Calculated properties

α-cristobalite SiO₂(101) surface with 4.9 single silanol groups/nm², reaction O-H* + Al(NMe2)3 → O-Al(NMe2)2* + HNMe2 (first ligand exchange), calculated in a cell of 1.63 square nanometers by r2SCAN+rVV10 (remark: this method missed its lab check on barriers; no saddle was found; the barrier from the intact adsorbed state is unknown; the path ends above the lowest product, and the step's own rise may be far lower) => overall Ea (max. rise from any state to a later state, incl. desorption) 1.90 eV